Simulation summary

[r2SCAN+SOC] Ag1 Au1 Sn8 [No. 21] (remark: doubtful: the cell and its end members may not have kept one structure): energy relative to the composition-weighted average of AuSn4 and AgSn4 in their Ccce forms = 1.687 meV atom⁻¹